Q: What does hybrid DFT (HSE06) give for the tin-vacancy pair (Sn_Hf–Vac_O) in baddeleyite-type HfO2 (3-coordinate O site, mean O–Hf bond length 2.08 Å, spin-only moments 1 μB (charge +1) and 0 μB (charge 0)) (remark: one charge is never the lowest (negative U); such values missed their lab check)?
A: The relaxation energy (charge +1, from the geometry of charge 0) is 1.37 eV, the Huang Rhys factor (charge +1, from the geometry of charge 0) is 54, the effective phonon energy (charge +1, along the +1/0 configuration coordinate) is 22 meV, the relaxation energy (charge 0, from the geometry of charge +1) is 1.36 eV, the Huang Rhys factor (charge 0, from the geometry of charge +1) is 54 and the effective phonon energy (charge 0, along the +1/0 configuration coordinate) is 21 meV.